Relaxed structures from a DFT study of Zr at the coincidence interface of Cu(111) with Al-terminated α-Al2O3(0001)

They can include metastable forms and reference structures, such as a clean host or a free molecule. Learned potentials proposed many of the starting structures, and made any amorphous part.

A periodic cell (Al32Cu94O48Zr), relaxed in r2SCAN with the first 29 atoms held:
175
Lattice="8.8491 2.1896 0 -6.3208 6.5688 0 0 0 25.072" pbc="T T T"
O 0.329 1.472 20.946
O -5.209 5.547 20.946
O 1.09 8.306 20.946
O -2.054 2.278 20.986
O 4.766 2.576 20.965
O 2.378 3.343 20.965
O -0.176 3.919 20.971
O -2.837 4.761 20.971
O 4.236 5.027 20.965
O 1.584 5.838 20.986
O -0.777 6.645 20.971
O -3.319 7.209 20.986
Al 1.89 1.812 21.514
Al 6.335 2.918 21.514
Al -1.263 5.108 21.515
Al 3.155 6.215 21.514
Cu -2.489 2.88 23.58
Cu 0.013 2.957 23.582
Cu -3.765 5.079 23.582
Cu 1.279 5.161 23.58
Cu -2.58 7.284 23.58
Cu -0.038 7.289 23.582
Cu 2.517 2.939 23.73
Cu 5.046 2.898 23.73
Cu 3.817 5.109 23.73
Cu 1.235 0.764 23.788
Cu 7.571 2.875 23.788
Cu 2.574 7.307 23.788
Cu -1.263 5.108 23.91
Cu -1.249 2.213 0.65
Cu 1.249 2.205 0.692
Cu 3.779 2.182 0.663
Cu 6.317 2.164 0.692
Cu -2.556 4.34 0.688
Cu 0.048 4.37 0.688
Cu 2.534 4.393 0.663
Cu 5.072 4.367 0.663
Cu -3.775 6.543 0.65
Cu -6.319 6.567 0.732
Cu -1.279 6.611 0.688
Cu 1.238 6.566 0.65
Cu 3.818 6.573 0.692
Cu 2.523 1.447 2.72
Cu 0.001 1.46 2.749
Cu 5.049 1.464 2.746
Cu -1.259 3.649 2.727
Cu 1.278 3.646 2.746
Cu 3.793 3.644 2.724
Cu 6.331 3.642 2.72
Cu -5.05 5.83 2.749
Cu -2.524 5.827 2.726
Cu -0.006 5.834 2.727
Cu 2.526 5.842 2.72
Cu 5.052 5.821 2.746
Cu 1.26 8.019 2.748
Cu 1.266 0.719 4.807
Cu -2.523 2.909 4.793
Cu -0.002 2.915 4.797
Cu 2.531 2.91 4.795
Cu 5.056 2.916 4.795
Cu 7.585 2.916 4.807
Cu -3.79 5.101 4.797
Cu -1.265 5.101 4.8
Cu 1.263 5.108 4.794
Cu 3.789 5.1 4.795
Cu -2.534 7.287 4.793
Cu -0.003 7.289 4.796
Cu 2.524 7.292 4.808
Cu -1.269 2.183 6.883
Cu 1.259 2.178 6.851
Cu 3.779 2.178 6.855
Cu 6.321 2.179 6.852
Cu -2.531 4.376 6.856
Cu -0.009 4.368 6.856
Cu 2.528 4.38 6.856
Cu 5.06 4.362 6.856
Cu -3.794 6.559 6.882
Cu -1.263 6.556 6.856
Cu 1.259 6.558 6.881
Cu 3.788 6.563 6.851
Cu 2.525 8.75 6.874
Cu 0 1.448 8.931
Cu 5.029 1.448 8.876
Cu 3.788 3.638 8.902
Cu -1.301 3.666 8.943
Cu 1.273 3.661 8.877
Cu -5.062 5.825 8.933
Cu -2.492 5.844 8.943
Cu -0.011 5.786 8.942
Cu 5.066 5.808 8.876
Cu 1.259 8.022 8.932
Cu 2.503 1.453 8.957
Cu 6.325 3.619 8.958
Cu 2.539 5.845 8.956
Cu 0.06 3.01 10.853
Cu -3.736 4.989 10.856
Cu -0.124 7.288 10.853
Cu 5.026 2.852 10.967
Cu 2.494 2.958 10.969
Cu 3.85 5.098 10.963
Cu 1.217 0.724 11.056
Cu -2.519 2.863 11.061
Cu 7.599 2.863 11.058
Cu 1.293 5.129 11.061
Cu -2.575 7.298 11.059
Cu 2.556 7.32 11.053
Zr -1.264 5.1 12.326
Cu -0.851 2.306 12.818
Cu 3.792 3.644 12.845
Cu -3.893 6.138 12.818
Cu 0.949 6.862 12.817
Al 4.514 1.228 13.53
Al 1.34 4.23 13.531
Al 5.526 5.478 13.531
Al 2.53 8.755 13.617
O -1.684 3.728 14.1
O 0.138 5.429 14.097
O -2.245 6.157 14.098
O -1.048 1.168 14.403
O 3.381 2.26 14.358
O 0.761 2.832 14.372
O 5.199 3.981 14.359
O -4.244 4.489 14.373
O 2.8 4.696 14.359
O -4.78 6.887 14.402
O 2.038 7.26 14.401
O -0.307 7.995 14.373
Al 1.921 1.82 15.308
Al 6.31 2.937 15.308
Al -1.263 5.106 15.289
Al 3.148 6.181 15.308
Al 3.793 3.646 15.635
Al -0.578 2.51 15.652
Al -3.855 5.811 15.653
Al 0.643 6.999 15.653
O 2.908 0.774 16.517
O -0.286 4.085 16.492
O 6.723 4.316 16.516
O -2.636 4.771 16.492
O 1.748 5.85 16.516
O -0.868 6.463 16.492
O 0.549 1.467 16.577
O 7.303 1.926 16.578
O 4.952 2.589 16.559
O 2.298 3.172 16.558
O 4.13 5.179 16.558
O 3.528 7.547 16.577
Al -3.163 3.286 17.46
Al 1.263 4.372 17.46
Al -1.891 7.662 17.46
Al 2.529 8.756 17.494
Al 1.9 1.824 17.924
Al 6.319 2.919 17.924
Al -1.263 5.107 17.912
Al 3.161 6.199 17.924
O -1.775 3.611 18.747
O 0.289 5.413 18.748
O -2.304 6.299 18.748
O -0.976 1.043 18.764
O 3.455 2.126 18.762
O 0.845 3.021 18.751
O 5.28 4.116 18.762
O -4.124 4.325 18.751
O 2.645 4.701 18.762
O -4.927 6.891 18.764
O 2.113 7.388 18.764
O -0.511 7.976 18.751
Al -0.635 2.555 19.815
Al 3.793 3.648 19.822
Al -3.788 5.841 19.815
Al 0.634 6.928 19.815
Al 4.433 1.099 20.046
Al 1.266 4.369 20.046
Al 5.681 5.476 20.046
Al -6.32 6.568 20.043

A periodic cell (Al32Cu94O48Zr), relaxed in r2SCAN with the first 29 atoms held:
175
Lattice="8.8491 2.1896 0 -6.3208 6.5688 0 0 0 25.072" pbc="T T T"
O 0.329 1.472 20.946
O -5.209 5.547 20.946
O 1.09 8.306 20.946
O -2.054 2.278 20.986
O 4.766 2.576 20.965
O 2.378 3.343 20.965
O -0.176 3.919 20.971
O -2.837 4.761 20.971
O 4.236 5.027 20.965
O 1.584 5.838 20.986
O -0.777 6.645 20.971
O -3.319 7.209 20.986
Al 1.89 1.812 21.514
Al 6.335 2.918 21.514
Al -1.263 5.108 21.515
Al 3.155 6.215 21.514
Cu -2.489 2.88 23.58
Cu 0.013 2.957 23.582
Cu -3.765 5.079 23.582
Cu 1.279 5.161 23.58
Cu -2.58 7.284 23.58
Cu -0.038 7.289 23.582
Cu 2.517 2.939 23.73
Cu 5.046 2.898 23.73
Cu 3.817 5.109 23.73
Cu 1.235 0.764 23.788
Cu 7.571 2.875 23.788
Cu 2.574 7.307 23.788
Cu -1.263 5.108 23.91
Cu -1.211 2.191 0.638
Cu 3.813 2.159 0.648
Cu -3.739 6.52 0.632
Cu 1.273 6.541 0.638
Cu 6.351 2.141 0.678
Cu 1.287 2.183 0.683
Cu -2.521 4.315 0.682
Cu 0.082 4.347 0.665
Cu 5.106 4.347 0.651
Cu 2.57 4.37 0.657
Cu -6.284 6.545 0.718
Cu -1.243 6.591 0.682
Cu 3.854 6.551 0.677
Cu 0.07 1.416 2.723
Cu 2.595 1.407 2.696
Cu 5.118 1.426 2.722
Cu -1.193 3.604 2.707
Cu 1.34 3.605 2.72
Cu 3.863 3.604 2.705
Cu 6.399 3.603 2.701
Cu -4.979 5.788 2.72
Cu -2.46 5.786 2.708
Cu 0.061 5.79 2.7
Cu 2.595 5.798 2.701
Cu 5.12 5.779 2.734
Cu 1.33 7.975 2.719
Cu 0.099 7.228 4.749
Cu 1.377 0.659 4.762
Cu -2.425 2.846 4.779
Cu 0.092 2.842 4.763
Cu 7.69 2.849 4.77
Cu 2.622 2.861 4.757
Cu 5.157 2.858 4.766
Cu -3.689 5.04 4.78
Cu -1.166 5.036 4.762
Cu 1.361 5.043 4.758
Cu 3.889 5.038 4.778
Cu -2.429 7.233 4.758
Cu 2.633 7.229 4.768
Cu 1.392 2.094 6.811
Cu 3.88 2.127 6.792
Cu 6.455 2.1 6.8
Cu -2.393 4.292 6.834
Cu 0.124 4.254 6.793
Cu 2.653 4.311 6.839
Cu 5.193 4.277 6.841
Cu -6.156 6.486 6.803
Cu -3.64 6.483 6.841
Cu -1.127 6.476 6.795
Cu 1.397 6.477 6.807
Cu 3.923 6.478 6.835
Cu -1.143 2.08 6.856
Cu 5.112 1.413 8.745
Cu 0.175 5.628 8.788
Cu 1.499 7.959 8.788
Cu 0.174 1.335 8.895
Cu 2.67 1.339 8.928
Cu -1.133 3.516 8.895
Cu 1.449 3.53 8.858
Cu 3.942 3.56 8.896
Cu -4.859 5.723 8.882
Cu 5.229 5.704 8.856
Cu -2.306 5.754 8.909
Cu 2.678 5.756 8.944
Cu 6.485 3.49 8.972
Cu 0.101 7.211 10.466
Cu 0.247 2.802 10.831
Cu -3.537 4.904 10.829
Cu 2.72 2.776 10.935
Cu 4.006 5.013 10.933
Cu 1.46 0.589 11.003
Cu -2.373 2.762 11.023
Cu -1.007 4.943 11.037
Cu 2.739 7.223 11.02
Cu 5.229 2.722 11.062
Cu 1.483 4.969 11.097
Cu 7.806 2.761 11.157
Cu -2.295 7.128 11.166
Cu -0.83 2.494 12.832
Cu 3.815 3.661 12.842
Cu -3.816 5.961 12.83
Zr 0.604 6.936 12.815
Al 0.058 0.12 13.581
Al 4.251 1.127 13.626
Al 1.29 4.268 13.585
Al 5.656 5.491 13.598
O 0.725 2.835 14.34
O -4.249 4.489 14.308
O 0.221 5.545 14.317
O 2.011 7.313 14.297
O -0.418 7.981 14.295
O -1.087 1.157 14.392
O 3.308 2.328 14.389
O -1.649 3.626 14.356
O 5.179 3.989 14.357
O 2.778 4.732 14.366
O -2.387 6.177 14.402
O -4.759 6.925 14.383
Al 1.863 1.847 15.342
Al 6.283 2.937 15.305
Al -1.288 5.102 15.308
Al 3.159 6.221 15.282
Al -0.662 2.556 15.632
Al 3.766 3.675 15.641
Al -3.798 5.85 15.638
Al 0.615 6.936 15.734
O 7.283 1.907 16.541
O 4.926 2.58 16.539
O -0.292 4.1 16.537
O 4.13 5.202 16.549
O 1.777 5.868 16.54
O 3.528 7.576 16.525
O 2.859 0.814 16.57
O 0.498 1.5 16.564
O 2.272 3.2 16.568
O 6.693 4.284 16.56
O -2.654 4.775 16.561
O -0.889 6.474 16.551
Al -0.008 0.01 17.468
Al 4.403 1.105 17.479
Al 1.249 4.381 17.479
Al 5.676 5.48 17.474
Al 1.887 1.832 17.93
Al 6.306 2.931 17.922
Al -1.28 5.107 17.925
Al 3.16 6.206 17.914
O 2.107 7.396 18.748
O -0.985 1.039 18.76
O 3.445 2.136 18.774
O 0.841 3.024 18.767
O -1.783 3.609 18.77
O 5.265 4.118 18.768
O -4.138 4.329 18.761
O 2.64 4.711 18.767
O 0.281 5.419 18.762
O -2.311 6.307 18.771
O -4.94 6.893 18.76
O -0.517 7.989 18.755
Al -0.639 2.554 19.814
Al 3.789 3.652 19.823
Al -3.792 5.843 19.813
Al 0.632 6.932 19.811
Al 4.431 1.101 20.05
Al 8.848 2.189 20.033
Al 1.264 4.371 20.049
Al 5.679 5.478 20.048

A periodic cell (Al32Cu94O48Zr), relaxed in r2SCAN with the first 29 atoms held:
175
Lattice="8.8491 2.1896 0 -6.3208 6.5688 0 0 0 25.072" pbc="T T T"
O 0.329 1.472 20.946
O -5.209 5.547 20.946
O 1.09 8.306 20.946
O -2.054 2.278 20.986
O 4.766 2.576 20.965
O 2.378 3.343 20.965
O -0.176 3.919 20.971
O -2.837 4.761 20.971
O 4.236 5.027 20.965
O 1.584 5.838 20.986
O -0.777 6.645 20.971
O -3.319 7.209 20.986
Al 1.89 1.812 21.514
Al 6.335 2.918 21.514
Al -1.263 5.108 21.515
Al 3.155 6.215 21.514
Cu -2.489 2.88 23.58
Cu 0.013 2.957 23.582
Cu -3.765 5.079 23.582
Cu 1.279 5.161 23.58
Cu -2.58 7.284 23.58
Cu -0.038 7.289 23.582
Cu 2.517 2.939 23.73
Cu 5.046 2.898 23.73
Cu 3.817 5.109 23.73
Cu 1.235 0.764 23.788
Cu 7.571 2.875 23.788
Cu 2.574 7.307 23.788
Cu -1.263 5.108 23.91
Cu -1.249 2.212 0.634
Cu 3.775 2.179 0.647
Cu 2.532 4.393 0.647
Cu 5.07 4.364 0.647
Cu -3.778 6.539 0.633
Cu 1.234 6.564 0.633
Cu 1.246 2.204 0.677
Cu 6.315 2.16 0.677
Cu -2.558 4.335 0.671
Cu 0.049 4.37 0.672
Cu -1.284 6.611 0.672
Cu 3.817 6.572 0.677
Cu 2.529 8.755 0.722
Cu 2.519 1.442 2.692
Cu -0.003 1.458 2.727
Cu 5.044 1.46 2.715
Cu -1.258 3.644 2.697
Cu 1.275 3.645 2.715
Cu 3.79 3.641 2.693
Cu 6.33 3.639 2.692
Cu -5.053 5.827 2.727
Cu -2.532 5.821 2.696
Cu -0.009 5.836 2.697
Cu 2.521 5.841 2.692
Cu 5.051 5.817 2.715
Cu 1.257 8.016 2.726
Cu -2.521 2.905 4.749
Cu 2.524 2.907 4.746
Cu 5.053 2.91 4.747
Cu -1.269 5.097 4.746
Cu 1.255 5.11 4.748
Cu 3.786 5.098 4.746
Cu -2.542 7.278 4.747
Cu 1.261 0.713 4.776
Cu 0 2.913 4.763
Cu 7.585 2.912 4.776
Cu -3.795 5.09 4.762
Cu -0.012 7.29 4.762
Cu 2.518 7.29 4.776
Cu -1.256 2.183 6.835
Cu 1.261 2.168 6.811
Cu 3.772 2.162 6.779
Cu 6.316 2.182 6.81
Cu -2.522 4.367 6.799
Cu -0.017 4.373 6.799
Cu 2.518 4.379 6.78
Cu 5.064 4.358 6.781
Cu -3.8 6.533 6.833
Cu -1.276 6.539 6.798
Cu 1.238 6.564 6.831
Cu 3.777 6.553 6.808
Cu 2.521 8.742 6.848
Cu 5.026 1.414 8.785
Cu 3.783 3.627 8.766
Cu 1.248 3.663 8.789
Cu 5.08 5.815 8.785
Cu 0.015 1.434 8.905
Cu 2.512 1.395 8.875
Cu 6.355 3.648 8.88
Cu -1.3 3.652 8.898
Cu -5.08 5.801 8.908
Cu -2.506 5.832 8.903
Cu -0.016 5.784 8.9
Cu 2.48 5.852 8.869
Cu 1.246 8.034 8.908
Cu 5.07 2.832 10.747
Cu 2.457 2.906 10.75
Cu 3.817 5.137 10.732
Cu 0.034 2.979 10.802
Cu -3.754 5.005 10.814
Cu -0.105 7.267 10.808
Cu 1.221 0.712 11.064
Cu -2.591 2.839 11.137
Cu 7.588 2.866 11.07
Cu -1.276 5.081 11.065
Cu 1.326 5.074 11.137
Cu -2.562 7.343 11.129
Cu 2.54 7.303 11.058
Cu -0.819 2.372 12.813
Zr 3.795 3.651 12.842
Cu -3.851 6.073 12.817
Cu 0.875 6.858 12.814
Al -3.069 3.44 13.594
Al 1.085 4.375 13.597
Al -6.319 6.566 13.611
Al -1.804 7.506 13.591
O 3.429 2.233 14.298
O 0.787 2.846 14.336
O 5.2 4.04 14.305
O -4.246 4.461 14.335
O 2.751 4.67 14.304
O -0.332 8.013 14.335
O -1.057 1.159 14.381
O -1.564 3.623 14.393
O 0.174 5.588 14.395
O -2.397 6.111 14.393
O -4.784 6.902 14.381
O 2.052 7.259 14.38
Al 1.895 1.818 15.3
Al 6.327 2.917 15.301
Al 3.159 6.207 15.301
Al -1.263 5.108 15.36
Al -0.621 2.551 15.637
Al -3.798 5.831 15.637
Al 0.63 6.942 15.636
Al 3.794 3.649 15.739
O 2.887 0.813 16.54
O 4.948 2.573 16.537
O 2.285 3.186 16.537
O 6.703 4.28 16.541
O 4.147 5.186 16.538
O 1.791 5.852 16.541
O 0.528 1.486 16.558
O 7.299 1.9 16.558
O -0.28 4.08 16.575
O -2.645 4.77 16.574
O -0.865 6.473 16.575
O 3.555 7.558 16.558
Al -3.152 3.285 17.481
Al 1.26 4.383 17.481
Al -6.32 6.568 17.465
Al -1.897 7.655 17.481
Al 1.892 1.817 17.921
Al 6.33 2.917 17.921
Al -1.263 5.108 17.939
Al 3.158 6.211 17.921
O -0.97 1.042 18.759
O 3.451 2.133 18.76
O 0.857 3.018 18.763
O -1.776 3.606 18.776
O 5.277 4.109 18.76
O -4.133 4.317 18.763
O 2.652 4.702 18.76
O 0.294 5.415 18.776
O -2.308 6.303 18.776
O -4.93 6.887 18.759
O 2.111 7.395 18.76
O -0.513 7.989 18.763
Al -0.633 2.554 19.814
Al 3.793 3.648 19.821
Al -3.791 5.84 19.815
Al 0.634 6.931 19.815
Al -6.32 6.568 20.033
Al 4.432 1.1 20.05
Al 1.267 4.37 20.05
Al 5.681 5.476 20.05

A periodic cell (Al32Cu95O48Zr), relaxed in r2SCAN with the first 29 atoms held:
176
Lattice="8.8491 2.1896 0 -6.3208 6.5688 0 0 0 25.072" pbc="T T T"
O 0.329 1.472 20.946
O -5.209 5.547 20.946
O 1.09 8.306 20.946
O -2.054 2.278 20.986
O 4.766 2.576 20.965
O 2.378 3.343 20.965
O -0.176 3.919 20.971
O -2.837 4.761 20.971
O 4.236 5.027 20.965
O 1.584 5.838 20.986
O -0.777 6.645 20.971
O -3.319 7.209 20.986
Al 1.89 1.812 21.514
Al 6.335 2.918 21.514
Al -1.263 5.108 21.515
Al 3.155 6.215 21.514
Cu -2.489 2.88 23.58
Cu 0.013 2.957 23.582
Cu -3.765 5.079 23.582
Cu 1.279 5.161 23.58
Cu -2.58 7.284 23.58
Cu -0.038 7.289 23.582
Cu 2.517 2.939 23.73
Cu 5.046 2.898 23.73
Cu 3.817 5.109 23.73
Cu 1.235 0.764 23.788
Cu 7.571 2.875 23.788
Cu 2.574 7.307 23.788
Cu -1.263 5.108 23.91
Cu -1.254 2.213 0.622
Cu 3.778 2.185 0.647
Cu 2.535 4.391 0.647
Cu 5.068 4.364 0.647
Cu -3.773 6.545 0.623
Cu 1.238 6.561 0.622
Cu 1.246 2.205 0.668
Cu 6.316 2.161 0.669
Cu -2.563 4.337 0.66
Cu 0.053 4.365 0.66
Cu -1.279 6.617 0.661
Cu 3.818 6.574 0.669
Cu 2.529 8.756 0.706
Cu -0.011 1.46 2.695
Cu 2.52 1.454 2.682
Cu 5.05 1.467 2.708
Cu -1.265 3.646 2.671
Cu 1.279 3.642 2.707
Cu 3.792 3.643 2.708
Cu 6.324 3.635 2.681
Cu -5.045 5.839 2.696
Cu -2.525 5.832 2.672
Cu -0.002 5.83 2.672
Cu 2.532 5.84 2.682
Cu 5.048 5.821 2.707
Cu 1.263 8.008 2.695
Cu 1.243 0.742 4.731
Cu -2.533 2.896 4.722
Cu -0.013 2.91 4.721
Cu 7.574 2.883 4.729
Cu -3.79 5.111 4.722
Cu -1.266 5.101 4.703
Cu 1.278 5.105 4.723
Cu -2.542 7.3 4.723
Cu 0.004 7.281 4.722
Cu 2.554 7.297 4.732
Cu 2.525 2.916 4.77
Cu 5.052 2.907 4.77
Cu 3.796 5.1 4.77
Cu -1.281 2.104 6.734
Cu -2.536 4.362 6.724
Cu 0.004 4.369 6.722
Cu -3.854 6.605 6.739
Cu -1.273 6.565 6.724
Cu 1.328 6.583 6.739
Cu 6.31 2.145 6.812
Cu 1.234 2.202 6.811
Cu 3.764 2.178 6.831
Cu 5.066 4.348 6.832
Cu 2.537 4.389 6.831
Cu 3.82 6.569 6.812
Cu 2.524 8.747 6.805
Cu -1.277 3.493 8.635
Cu -2.648 5.907 8.644
Cu 0.117 5.887 8.643
Cu 5.007 1.423 8.844
Cu 1.261 3.691 8.846
Cu 5.099 5.801 8.846
Cu 0 1.417 8.877
Cu 2.475 1.48 8.934
Cu 3.788 3.636 8.887
Cu 6.313 3.58 8.937
Cu -5.087 5.835 8.881
Cu 2.574 5.851 8.932
Cu 1.28 8.033 8.88
Cu -1.272 5.084 10.237
Cu 0.002 2.99 10.778
Cu -3.723 5.041 10.788
Cu -0.088 7.238 10.782
Cu 3.851 5.103 10.943
Cu 1.207 0.739 11.046
Cu 5.031 2.841 10.95
Cu 7.584 2.842 11.049
Cu 2.484 2.952 10.95
Cu 2.574 7.312 11.041
Cu -2.507 2.906 11.085
Cu 1.244 5.113 11.085
Cu -2.544 7.258 11.078
Zr -1.262 5.104 12.634
Cu -0.798 2.302 12.805
Cu 3.792 3.645 12.827
Cu -3.92 6.097 12.808
Cu 0.927 6.908 12.805
Al 4.471 1.224 13.579
Al 1.357 4.271 13.582
Al 5.553 5.444 13.582
Al 2.53 8.756 13.638
O -1.679 3.703 14.263
O 0.16 5.447 14.263
O -2.269 6.168 14.261
O -1.054 1.169 14.404
O 3.355 2.277 14.372
O 0.755 2.849 14.374
O 5.197 3.951 14.372
O -4.226 4.487 14.375
O 2.828 4.71 14.372
O -4.777 6.893 14.404
O 2.041 7.255 14.402
O -0.318 7.982 14.374
Al 1.902 1.827 15.32
Al 6.315 2.918 15.321
Al 3.163 6.194 15.321
Al -1.263 5.107 15.425
Al 3.794 3.647 15.65
Al 0.641 6.97 15.65
Al -0.602 2.526 15.65
Al -3.83 5.824 15.651
O 2.901 0.786 16.536
O 6.717 4.304 16.536
O 1.762 5.851 16.535
O 0.536 1.475 16.575
O 7.303 1.912 16.575
O 4.949 2.582 16.567
O 2.293 3.179 16.567
O -0.289 4.071 16.559
O -2.648 4.781 16.559
O 4.138 5.181 16.567
O -0.854 6.469 16.558
O 3.54 7.554 16.575
Al 4.425 1.098 17.48
Al 1.27 4.375 17.479
Al 5.685 5.469 17.48
Al -6.32 6.567 17.488
Al 1.897 1.825 17.928
Al 6.32 2.917 17.928
Al 3.163 6.202 17.928
Al -1.263 5.108 17.972
O -0.975 1.042 18.765
O 3.452 2.128 18.77
O 0.849 3.02 18.765
O -1.778 3.605 18.773
O 5.28 4.112 18.77
O -4.128 4.322 18.765
O 2.648 4.703 18.77
O 0.296 5.414 18.773
O -2.308 6.304 18.773
O -4.929 6.891 18.766
O 2.114 7.39 18.766
O -0.511 7.981 18.765
Al -0.634 2.552 19.819
Al 3.793 3.648 19.823
Al -3.792 5.841 19.82
Al 0.636 6.931 19.82
Al -6.32 6.568 20.04
Al 4.433 1.101 20.053
Al 1.268 4.369 20.053
Al 5.68 5.475 20.053

A periodic cell (Al32Cu94O48Zr), relaxed in r2SCAN with the first 29 atoms held:
175
Lattice="8.8491 2.1896 0 -6.3208 6.5688 0 0 0 25.072" pbc="T T T"
O 0.329 1.472 20.946
O -5.209 5.547 20.946
O 1.09 8.306 20.946
O -2.054 2.278 20.986
O 4.766 2.576 20.965
O 2.378 3.343 20.965
O -0.176 3.919 20.971
O -2.837 4.761 20.971
O 4.236 5.027 20.965
O 1.584 5.838 20.986
O -0.777 6.645 20.971
O -3.319 7.209 20.986
Al 1.89 1.812 21.514
Al 6.335 2.918 21.514
Al -1.263 5.108 21.515
Al 3.155 6.215 21.514
Cu -2.489 2.88 23.58
Cu 0.013 2.957 23.582
Cu -3.765 5.079 23.582
Cu 1.279 5.161 23.58
Cu -2.58 7.284 23.58
Cu -0.038 7.289 23.582
Cu 2.517 2.939 23.73
Cu 5.046 2.898 23.73
Cu 3.817 5.109 23.73
Cu 1.235 0.764 23.788
Cu 7.571 2.875 23.788
Cu 2.574 7.307 23.788
Cu -1.263 5.108 23.91
Cu -1.214 2.299 0.631
Cu 5.108 4.453 0.648
Cu -3.737 6.633 0.646
Cu 1.269 6.653 0.65
Cu 0.033 0.079 0.724
Cu 1.282 2.287 0.679
Cu 3.813 2.273 0.667
Cu 6.347 2.254 0.695
Cu -2.525 4.428 0.701
Cu 0.085 4.459 0.684
Cu 2.563 4.475 0.655
Cu -1.244 6.693 0.662
Cu 3.857 6.659 0.678
Cu 0.065 1.623 2.726
Cu 2.59 1.612 2.71
Cu 5.116 1.624 2.733
Cu -1.192 3.81 2.718
Cu 1.344 3.807 2.735
Cu 3.858 3.811 2.713
Cu 6.392 3.809 2.701
Cu -4.981 5.994 2.728
Cu -2.456 5.993 2.716
Cu 0.058 5.996 2.715
Cu 2.591 6.003 2.704
Cu 5.115 5.984 2.741
Cu 1.325 8.183 2.736
Cu 1.363 0.965 4.775
Cu 3.887 0.963 4.776
Cu -2.427 3.149 4.777
Cu 0.097 3.153 4.786
Cu 2.626 3.151 4.784
Cu 5.144 3.155 4.775
Cu 7.672 3.159 4.769
Cu -3.693 5.34 4.776
Cu -1.168 5.341 4.786
Cu 1.36 5.346 4.773
Cu 3.884 5.34 4.786
Cu 0.1 7.528 4.78
Cu 2.626 7.531 4.781
Cu 0.102 0.327 6.797
Cu 6.431 2.501 6.817
Cu -2.404 4.681 6.837
Cu 0.124 4.686 6.836
Cu 2.653 4.694 6.835
Cu 5.193 4.678 6.832
Cu -3.666 6.877 6.832
Cu -1.127 6.882 6.825
Cu 3.918 6.867 6.837
Cu -1.135 2.504 6.857
Cu 1.397 2.487 6.851
Cu 3.899 2.49 6.856
Cu 1.404 6.875 6.858
Cu -4.997 6.249 8.791
Cu 5.193 1.849 8.882
Cu 0.177 1.862 8.919
Cu -3.63 4.003 8.894
Cu -1.124 4.045 8.928
Cu 1.423 4.034 8.853
Cu 3.966 4.045 8.855
Cu 6.51 4.035 8.926
Cu -2.344 6.229 8.853
Cu 0.171 6.207 8.888
Cu 1.422 8.441 8.856
Cu 2.657 1.784 9.014
Cu 2.714 6.234 8.986
Cu -3.795 5.687 10.656
Cu 2.719 3.466 10.828
Cu 0.219 7.803 10.814
Cu 0.227 3.413 10.923
Cu 5.286 3.387 10.911
Cu -0.981 1.157 10.978
Cu 1.48 5.53 11.011
Cu -1.017 5.616 10.987
Cu 4.06 1.168 11.079
Cu -2.353 3.436 11.118
Cu 4.051 5.596 11.109
Cu 2.681 7.793 11.146
Zr 1.766 1.533 12.395
Cu -2.81 5.499 12.607
Cu 3.89 3.655 12.808
Cu 0.597 6.778 12.828
Cu -0.834 2.559 12.856
Al 1.306 4.42 13.529
Al -1.839 7.572 13.61
Al 2.367 8.637 13.61
Al 5.633 5.436 13.671
O 0.866 2.791 14.084
O 3.255 2.13 14.152
O -4.849 6.926 14.168
O -0.333 7.939 14.344
O -1.086 1.13 14.403
O -1.645 3.537 14.427
O 5.161 3.9 14.367
O -4.24 4.436 14.388
O 2.809 4.65 14.38
O 0.196 5.464 14.376
O -2.365 6.105 14.416
O 2.003 7.163 14.393
Al 1.863 1.777 15.313
Al 6.284 2.854 15.315
Al -1.252 5.042 15.344
Al 3.155 6.163 15.311
Al 3.773 3.652 15.647
Al -3.788 5.759 15.6
Al -0.717 2.483 15.676
Al 0.627 6.876 15.65
O 2.855 0.757 16.496
O 0.5 1.452 16.511
O 4.89 2.52 16.51
O 2.266 3.14 16.506
O -0.273 4.013 16.543
O 3.542 7.554 16.527
O 7.272 1.856 16.564
O 6.659 4.224 16.582
O -2.639 4.728 16.579
O 4.129 5.154 16.577
O 1.781 5.824 16.573
O -0.87 6.418 16.571
Al 1.257 4.346 17.475
Al 5.67 5.449 17.496
Al -1.916 7.62 17.46
Al 2.512 8.723 17.461
Al 1.888 1.8 17.919
Al 6.308 2.892 17.93
Al -1.276 5.085 17.937
Al 3.15 6.179 17.922
O 3.443 2.112 18.749
O -4.94 6.873 18.744
O -0.977 1.025 18.752
O 0.848 2.995 18.753
O -1.783 3.587 18.775
O 5.268 4.089 18.777
O -4.143 4.306 18.767
O 2.641 4.676 18.765
O 0.283 5.391 18.771
O -2.319 6.287 18.767
O 2.111 7.377 18.76
O -0.525 7.964 18.758
Al -0.638 2.545 19.816
Al 3.789 3.64 19.824
Al -3.795 5.833 19.815
Al 0.631 6.921 19.814
Al 4.43 1.096 20.047
Al 1.265 4.365 20.05
Al 2.527 8.754 20.032
Al 5.679 5.471 20.056
